First-principles data

ScMg2 (P-3m1) by r2SCAN => V/N 23.6 Å^3/atom
orthorhombic Ru-Rh compound RuRh (Pmma, #51) by r2SCAN => bulk modulus B 313 GPa
orthorhombic Mo5B5Sb (Cmmm, #65) by r2SCAN => mass density 8.02 g cm⁻³, formation energy with respect to competing phases 64 meV atom⁻¹, atomization energy per atom 6.02 eV per atom, DOS(EF) 0.35 per eV per atom
monoclinic CuMn2GaO6 (copper manganese gallium oxide) (C2/c, #15) by r2SCAN+U => shear modulus μ 47 GPa, elastic modulus (E) 121 GPa
hexagonal Y5ZnSb3 (yttrium zinc antimonide) (P63/mcm, #193) by r2SCAN+rVV10 => shear modulus μ 42 GPa, elastic modulus (E) 105 GPa
monoclinic K2ZrGe2O7 (C2/c, #15) by r2SCAN+rVV10 => bulk modulus B 72 GPa
monoclinic YCu2ScS4 (yttrium copper scandium sulfide) (P21/m, #11) by DD-r2SCANH with spin-orbit coupling => minimum direct energy gap less the fundamental gap with the dielectric-dependent hybrid DD-r²SCANH 0.14 eV
tetragonal Th2SnO5 (thorium tin oxide) (P4/nmm, #129) by HSE06 => computed band-gap energy 2.13 eV